{"compound": "Ta2PtAl3", "space_group": "R-3m, #166", "method": "GGA-PBEsol", "formation energy [eV/atom]": -0.60}
{"compound": "NaFeO6Cl", "space_group": "P312", "method": "TM", "formation energy [eV/atom]": -0.51}
{"compound": "In6AlAs7", "space_group": "R3m, #160", "method": "PET-OMat-S (machine-learned potential)", "formation energy [eV/atom]": -0.26}
{"compound": "Ta7NbPt4", "space_group": "I4mm, #107", "method": "RPA@r2SCAN", "formation energy [eV/atom]": -0.43}
{"compound": "Ba2CuAgC", "space_group": "P4/mmm, #123", "method": "r²SCAN", "formation energy [eV/atom]": 0.06}
{"compound": "Ta3W2Ru", "space_group": "Cmm2", "method": "HSE", "formation energy [eV/atom]": -0.11}
{"compound": "Li2Mg2SbBi", "space_group": "P4mm, #99", "method": "PBEsol+D3", "formation energy [eV/atom]": -0.48}
{"compound": "Zr2PdPt3Al2", "space_group": "P3m1, #156", "method": "OFR2", "formation energy [eV/atom]": -1.10}
{"compound": "Mg2HgI6", "space_group": "C2/m, #12", "method": "r2SCAN+rVV10", "formation energy [eV/atom]": -1.18}
{"compound": "In2PSb", "space_group": "I-42d", "method": "r²SCAN", "formation energy [eV/atom]": -0.29}
{"compound": "Mg2NbN3", "space_group": "C2/c, #15", "method": "HSE", "formation energy [eV/atom]": -1.10}
{"compound": "TaNb", "space_group": "Fd-3m, #227", "method": "GGA-PBEsol", "formation energy [eV/atom]": 0.00}
{"compound": "Zr3O", "space_group": "R-3c, #167", "method": "rSCAN", "formation energy [eV/atom]": -1.56}
{"compound": "InAl2AsBi2", "space_group": "P3m1, #156", "method": "PET-MAD-S 1.6 (machine-learned potential)", "formation energy [eV/atom]": -0.11}
{"compound": "Ge3Sn2Se4Te", "space_group": "R3m, #160", "method": "PET-OMAD-S (machine-learned potential)", "formation energy [eV/atom]": -0.29}
{"compound": "Ta3NbW4", "space_group": "P4/mmm", "method": "PET-OMAD-S (machine-learned potential)", "formation energy [eV/atom]": -0.06}